Calculated properties

According to DFT (r2SCAN), YMgAu4 (C2/m) has a permittivity at 633 nm (ε1) of -7.0 and a permittivity at 633 nm (ε2) of 22.
At the DFT (r2SCAN) level, LaPd9Sn2 (P4/mmm) shows a permittivity at 633 nm (ε1) of -1.6 and a permittivity at 633 nm (ε2) of 27.
According to DFT (r2SCAN), Ti5Ru4Ga (P4/mmm) has a permittivity at 633 nm (ε1) of 17 and a permittivity at 633 nm (ε2) of 32.
According to r2SCAN+rVV10, Y6Sb5S (C2/m) has a permittivity at 633 nm (ε1) of 9.9 and a permittivity at 633 nm (ε2) of 11.
According to DFT (r2SCAN), TaCuGe (Pnma) has a permittivity at 633 nm (ε1) of 6.0 and a permittivity at 633 nm (ε2) of 19.
According to DFT (r2SCAN), AgSc2S4 (Fd-3m) has a permittivity at 633 nm (ε1) of 3.7 and a permittivity at 633 nm (ε2) of 1.3.
According to DFT (r2SCAN), VCrSi4 (C2/m) has a permittivity at 633 nm (ε1) of 18 and a permittivity at 633 nm (ε2) of 10.
According to DFT (r2SCAN), Ir4GaAl3 (P4/mmm) has a permittivity at 633 nm (ε1) of 2.2 and a permittivity at 633 nm (ε2) of 15.
According to DFT (r2SCAN), Mg2Co3P (R-3m) has a permittivity at 633 nm (ε1) of -8.5 and a permittivity at 633 nm (ε2) of 23.
At the DFT (r2SCAN) level, Hf4Ru5Sn (P4/mmm) shows a permittivity at 633 nm (ε1) of 9.2 and a permittivity at 633 nm (ε2) of 21.
According to DFT (r2SCAN), W6AlGe (Pm-3) has a permittivity at 633 nm (ε1) of 12 and a permittivity at 633 nm (ε2) of 29.
According to DFT (r2SCAN), VRh2Ir (Cmcm) has a permittivity at 633 nm (ε1) of 8.3 and a permittivity at 633 nm (ε2) of 65.